Calculated properties

| crystal | system | theory | remark | barrier for the whole wall to move one step, with oxygen staying in its cation tetrahedron [mJ/m²] |
|---|---|---|---|---|
| 180° wall with an (100) wall plane in the polar o-phase (Pca2_1) of HfO2 | with the tetragonal pattern kept and the polar layers shifted by half a cell, at -2% biaxial strain across the polar axis | HSE06 on r2SCAN+rVV10 geometries | not checked against measurements; no true barrier, as the top lies below an end in this method | -2.6 |